Simulation summary

[PBEsol] ZrS2 (zirconium disulfide), two-dimensional structure, +2% in-plane biaxial strain: lowest optical phonon at the zone centre (negative if imaginary) = 153.4 cm⁻¹
[LAK] NaAgO (space group I4/mmm): hole mass (harmonic mean over directions) = 2.870 m_e
[PBEsol] HfZr3Ti2N6 (space group Amm2), +1.5% biaxial strain in the (001) plane: volume = 11 Å³/atom
[PBE+D3(BJ)] Al2AsPO8 (space group P222): formation energy = -2.0 eV/atom
[r2SCAN] N2VZr (space group P4/mmm, tetragonal) (remark: doubtful): formation energy = -1.6 eV/atom
[PBEsol] ordered Hf0.5Ti0.5SiO4 (space group I-4m2, tetragonal), constrained to the HfSnSi2O8 lattice: computed smallest direct gap = 2.548 eV
[r2SCAN] GaAs (gallium arsenide), uniaxial strain ∥ [111]: +2%, transverse dimensions constant: energy relative to the unstrained cell = 4.220 meV/atom, uniaxial stress, positive in tension = 2.929 GPa
[PBEsol] antiperovskite CInY3, -2.4% equibiaxial strain in (110) (remark: without LO-TO splitting): highest zone-center phonon frequency = 378 cm-1